Computed values

Within r2SCANh, Ag3AsS4 (space group Pmn21) is found to have a calculated direct band gap of 1.56 eV, a calculated band-gap energy (incl. SOC) of 1.55 eV, a density of 4.83 g/cm3 and an energy relative to competing phases of -7 meV atom⁻¹.

Within r2SCAN0, Hf₃Mg₂O₈ (space group P4₃32) is found to have an E_form of -3.52 eV atom⁻¹.

As₄Sb₂Te₃ (space group P-3m1) was studied in r2SCAN+D4, where its bulk modulus equals 41 GPa.

Within strained cells' levels (r2SCAN, without spin-orbit coupling), CsPPb (space group P6₃mc) (temperature: 600, bands: hse06, carriers: holes, doping: 19) is found to have a hole deformation potential of 0.6 eV.

Al₅Mn₃N₈ (space group P3m1) was studied in r2SCAN, where its E_form equals -1.09 eV atom⁻¹.

As₄Ge(0001) (space group R-3m) was studied in r2SCAN+rVV10, where its electron work function equals 4.95 eV.

Within r2SCAN+rVV10, InSeTe (space group P2₁/c) is found to have a bulk modulus of 21 GPa.

In the lab, AgAlS2 (chalcopyrite, I-42d) shows a band gap of 3.13 eV. AgAlS₂ (silver thioaluminate) (space group R3m) was studied in HSE06, where its calculated direct band gap equals 2.82 eV.

Within HSE06, FePt2SbO8 (space group P2) (remark: without scattering by spins) is found to have a HSE06 lattice thermal conductivity in the a direction at 300 K from the phonon BTE of 33.17 W/(m·K), a κ_lat along the b axis at 300 K from the phonon Boltzmann equation in HSE06 of 37.25 W/(m·K), a HSE06 κ_ph(300 K) along the crystallographic c axis from the Peierls–Boltzmann equation of 37.87 W/(m·K), an isotopically pure mean κ_L at 300 K (HSE06, BTE) of 36.41 W/(m·K) and a lattice thermal conductivity along the most conductive direction at 300 K from the Boltzmann transport equation with HSE06 of 38.45 W/(m·K).

CoNi₄Si₈Zn₂ (space group C2/m) was studied in PBEsol, where its logarithmically averaged phonon energy ħω_log equals 21.4 meV, its London magnetic penetration depth of the defect-free crystal equals 43 nm, its ξ_0 (clean limit) equals 1349 nm and its electron–phonon coupling constant times mean square phonon energy equals 337 meV².

Within r2SCAN, from the optical spectrum, Fe₃O₈ (space group R-3m) is found to have a plasma frequency of the Drude term of 1.91 eV.

Al₄C₄Mg₃Se (space group R-3m) was studied in r2SCAN with the gap of HSE06, with independent particles, where its 633 nm k value of the film equals 0.00 and its 633 nm refractive index (RI) of the film equals 2.73.

Within Meep, on r2SCAN with the gap of HSE06, KPt2O3 (space group R-3m) is found to have an ER of the wire-grid polarizer (WGP) at 193 nm of 21.9 dB and a 193 nm transmittance as a wire-grid polarizer of 29 %.

O₄TaTi (space group Cmm2) (double counting: fixed, bands: r2scan, kelvin: 600, wavelength: 5000) was studied in r2SCAN+DMFT at 600 K with no U on the anions and a fixed double counting, where its E_g from paramagnetic DMFT optics equals 0.0 eV, its DMFT reflectance at 5000 nm equals 72 %, its DMFT-calculated linear absorption coefficient for 5000 nm light equals 13.4 per μm, its ∫σ_DMFT(ω)dω/∫σ_band(ω)dω for ħω below 0.5 eV equals 44 %, its solar absorptivity of the planar metal surface from dynamical mean-field theory equals 83 % and its DMFT luminous transmittance of a 10 nm thick metallic film equals 85 %.

Within r2SCAN+rVV10, NbSe₃Tl(0 1 0) (space group Cmc2₁) is found to have an electron work function of 5.15 eV.

The (1 0 0) facet of CaO₂ (calcium dioxide) (space group Pa-3) was studied in r2SCAN, where its ionization energy equals 4.25 eV.